{"compound": "amorphous HfO2 with 6.7 OH per nm², after replacing 1.7 OH per nm² by F", "system": "reaction OH(surface) + 1/2 F2(g) → F(surface) + 1/2 O2(g) + 1/2 H2(g), 1.20 nm² cell", "method": "HSE06//r²SCAN+rVV10", "remark": "not checked against measurements; one patch of a glass that a learned potential made", "integral reaction energy at this coverage, averaged from zero coverage [eV]": -0.94}